First-principles data

Formula, System, Theory, Remark, Result
bare α-Al2O3(0001), "ordered monolayer of the phosphonic acid C7H9O3P (R-PO(OH)2 → RPO3H* + H*, R = benzyl, H* on a surface anion)", rev-vdW-DF2, "not checked against measurements; a small difference, which magnifies errors; at one density or more, protons moved, so the layer isn't quite the equation's product; at one density or more, includes a rearrangement of the surface", "reaction energy ΔE_r per molecule inserted into the monolayer (from 2.56 to 3.41 molecules/nm², negative if downhill) -1.9 eV"
O vacancy with added F near the interface of nitrided SiO2 on the polar faces of 4H-SiC, 0.9 Å into nitrided a-SiO2 from interface 1 (Si-face 4H-SiC(0001)/SiO2), r²SCAN, one site in one model; not checked against measurements, "F binding energy at fixed charge state q = +1 (free-atom reference, positive = bound) 6.80 eV; F binding energy at fixed charge state q = 0 (free-atom reference, positive = bound) 4.73 eV; binding energy relative to an isolated F atom (positive if bound) with the Fermi level at the 4H-SiC valence band maximum 6.54 eV; binding energy relative to an isolated F atom with the Fermi level at midgap of 4H-SiC (positive = bound) 5.24 eV; energy gain on capture of a neutral F atom from vacuum (Fermi level at the 4H-SiC conduction-band minimum, positive if exothermic) 4.93 eV"